Relaxed structures from a DFT study of the aqueous cleavage of the Si-N bond of Si(NHSiH3)2(NH2)-NHSiH3 (a cluster model of silicon nitride) by HF; 3 further explicit waters

They can include metastable forms and fragments. Learned potentials proposed many of the starting structures.

An intermediate (1 F, 21 H, 4 N, 3 O and 4 Si atoms, singlet), relaxed in B3LYP-D4 in a continuum of water:
33
pbc="F F F"
N -1.538 -0.985 0.708
Si 0.107 -0.551 0.304
N 1.185 -1.593 -0.571
Si 2.281 -2.73 0.131
N -0.559 0.242 -1.463
Si -1.267 -0.777 -2.759
N 0.651 1.053 0.761
Si 1.193 1.471 2.358
F 0.684 -1.192 1.803
O -2.438 2.343 -0.744
O -2.718 1.306 1.776
O 3.064 1.298 -0.896
H -2.211 -1.178 -0.03
H -1.626 -1.709 1.42
H 1.273 -1.501 -1.579
H 3.313 -2.112 1.005
H 2.99 -3.392 -0.997
H 1.601 -3.787 0.922
H 0.246 0.75 -1.853
H -1.84 0.106 -3.798
H -2.322 -1.613 -2.151
H -0.182 -1.606 -3.322
H 0.246 1.844 0.261
H 2.496 0.84 2.68
H 0.235 1.135 3.443
H 1.38 2.947 2.369
H -1.238 0.996 -1.217
H -2.59 2.074 0.196
H -1.993 3.203 -0.691
H -3.632 1.084 2.007
H -2.31 0.446 1.464
H 3.243 0.403 -1.221
H 2.276 1.186 -0.316

An intermediate (1 F, 21 H, 4 N, 3 O and 4 Si atoms, singlet), relaxed in B3LYP-D4 in a continuum of water:
33
pbc="F F F"
N 1.051 0.248 -1.569
Si 0.146 0.82 0.051
N -0.89 -0.731 -0.014
Si -2.542 -0.7 0.724
N 1.604 0.678 0.955
Si 1.791 0.892 2.663
N -0.505 2.208 -0.734
Si -1.397 3.499 0.003
F -0.714 1.233 1.502
O 0.802 -2.743 0.987
O 1.627 -2.423 -1.414
O -0.768 -2.347 -2.402
H 0.446 0.281 -2.396
H 1.846 0.86 -1.778
H -0.325 -1.474 0.483
H -3.229 0.533 0.305
H -3.233 -1.886 0.17
H -2.413 -0.824 2.186
H 2.453 0.402 0.466
H 1.461 2.267 3.119
H 3.224 0.64 2.968
H 0.978 -0.058 3.464
H -0.258 2.371 -1.709
H -2.733 3.085 0.498
H -1.596 4.529 -1.05
H -0.671 4.132 1.133
H 1.419 -0.748 -1.52
H 1.208 -2.718 0.043
H -0.962 -1.134 -0.975
H 2.369 -2.903 -1.808
H 0.205 -2.464 -2.125
H -0.738 -1.93 -3.276
H 0.347 -3.596 1.05
